First-principles data

| crystal | space group | theory | remark | energy of mixing from BaVO3 and SrVO3 in the Pm-3m structure [meV/atom] |
|---|---|---|---|---|
| Ba2SrV3O9 | #164 | r2SCAN+D3(BJ) | doubtful: it includes the strain energy of another functional's geometry | 2.167 |